Calculated properties

## TaNbSn2S4Se4 (P-1, triclinic)
rVV10 results
ΔE_f: -0.7 eV atom⁻¹

## Ti5Rh (P4/mmm, tetragonal), vanadium dopant on a Ti site (next to 1 Rh and 12 Ti), sublattice concentration 1/20
DFT-PBEsol results
density of states within about 0.4 eV of the Fermi energy: 1.280 states/eV per atom

## Y2Ni6B, thin film exposing the (111) face, around 9 Å in thickness, indices relative to the ordered structure's axes, outermost Y exchanged for La
DFT (LDA) results
work function: 3.2 eV

## (100)-oriented AgAl surface (C2/m, monoclinic), 4.1 Å thick
HSEsol results
calculated band gap: 0.0 eV

## Co3TeO6 (R3, rhombohedral), Sr dopant on a Co site (site 3 of 3), sublattice concentration 1/12
DFT-HSE06 results
remark: not the ground state
net magnetic moment of the simulation cell (spin only): 33 μB
largest on-site spin moment: 2.695 μB

## (10-10)-oriented Y3PdAl5 surface (P-62m, hexagonal), 12.1 Å thick
DFT-PBEsol results
surface energy γ: 1.6 J m-2

## La2PtAl (R3m), (11-20) surface, 11.3 Å film
HSE12 results
remark: doubtful: it includes the strain energy of another functional's geometry
surface energy γ: 1.1 J m-2

## Tl3AsSe3 (R3m, rhombohedral)
DFT (LDA) results
remark: doubtful: it includes the strain energy of another functional's geometry
ΔE_f: -0.2 eV atom⁻¹

## (001)-oriented ZrBi surface (P2_13, cubic), 8.6 Å thick
DFT (LDA) results
work function: 4.3 eV

## NiCuTe (P4/nmm, tetragonal)
DFT-r2SCAN results
cell parameter a: 4.067 Å
lattice parameter c: 5.785 Å
mass density: 8.672 g/cm^3
mean nearest-neighbour distance: 2.559 Å
shortest interatomic distance: 2.548 Å

## H4MnO2Br2 (C2/m, monoclinic), neutral H-site vacancy, supercell size: 36 atoms
DFT-HSE06 results
remark: not the ground state; doubtful
calculated widest gap in the density of states around E_F: 2.044 eV

## Fe4Co6NiPd5 (P-1, triclinic)
EAM (force field) results
remark: doubtful: the cells may differ in a second way, such as a distortion that only some of them made, so their differences needn't come from the stated change
mixing enthalpy with respect to C2/m Fe2Co3Ni3 and C2/m Fe2Co3Pd3: 4.978 meV per atom